| Crystal | Space group | Method | E_f [eV per atom] |
|---|---|---|---|
| La2Ag | #123 | DFT (r2SCAN) | -0.2 |
| KNiFeF6 | #149 | r2SCAN+U | -2.6 |
| CsPb2AlCl8 | #2 | r2SCAN+rVV10 | -1.7 |
| AgIn3 | #123 | DFT (r2SCAN) | 0.0 |
| TaWIr2 | #51 | DFT (r2SCAN) | -0.5 |
| YFeNi | Imma | DFT (r2SCAN) | -0.1 |
| Hf3TiIn2C2 | P3m1 | DFT (r2SCAN) | -0.8 |
| LaPd15Bi4 | #123 | DFT (r2SCAN) | -0.3 |
| Cs2OsBr6 | #225 | r2SCAN+rVV10 | -1.1 |
| Ca4MgAg | F-43m | DFT (r2SCAN) | -0.2 |
| CoRh | #187 | DFT (r2SCAN) | 0.0 |
| BaYMg17 | #160 | DFT (r2SCAN) | 0.0 |
| Ba2AlSi | #11 | DFT (r2SCAN) | -0.4 |
| Pd2PtSn2 | #36 | DFT (r2SCAN) | -0.5 |
| LiAgThSe3 | #63 | r2SCAN+rVV10 | -1.3 |
| NaTl2VCl6 | #12 | r2SCAN+U+rVV10 | -1.5 |
| Pm5SmN6 | #12 | DFT (r2SCAN) | -1.7 |
| C24H20Cl2N4 | #2 | r2SCAN+rVV10 | 0.0 |
| Zr2CO | #166 | DFT (r2SCAN) | -2.0 |
| LaAuTeS | #166 | r2SCAN+rVV10 | -1.4 |
| C2HAg2ClN2S2 | #14 | r2SCAN+rVV10 | 0.0 |
| Sr2LaNpP4 | #10 | r2SCAN+rVV10 | -1.4 |
| Y3O3Se | R-3 | DFT (r2SCAN) | -3.3 |
| La2RuCuN | #123 | DFT (r2SCAN) | -0.6 |
| Mg14FeSn | #187 | DFT (r2SCAN) | 0.0 |
| AgMnI4 | #82 | r2SCAN+U+rVV10 | -0.4 |
| PdAg5Au2 | Cm | DFT (r2SCAN) | -0.1 |
| KTl3Be2F8 | #164 | DFT (r2SCAN) | -2.8 |
| ScHfRuAl | #99 | DFT (r2SCAN) | -0.6 |
| CsPuVCl6 | #149 | r2SCAN+U | -2.1 |
| CaNiGa | Pnma | DFT (r2SCAN) | -0.4 |
| Zr6Pd7Ga16 | Fm-3m | DFT (r2SCAN) | -0.6 |